First-principles data

Formula & Case & Theory & Remark & co-adsorption energy of both molecules before reaction, negative if bound [eV] & E$_{rxn}$ (separated products vs. separated reactants) [eV] & Reaction energy for the lowest-energy site found, between separated reactants and separated products [eV] \\
\hline
α-cristobalite SiO2(101) with 4.9 single silanols per nm² & reaction O-MoOCl3* + H2O + H2O → O-MoOCl2(OH)* + HCl + H2O (co-reactant's ligand exchange; following O-H* + MoOCl4 → O-MoOCl3* + HCl; the grafted Mo is bonded to one O of the surface), 1.63 nm² cell & RPBE//r²SCAN+rVV10 & not checked against measurements & -0.67 & 0.07 & -0.01 \\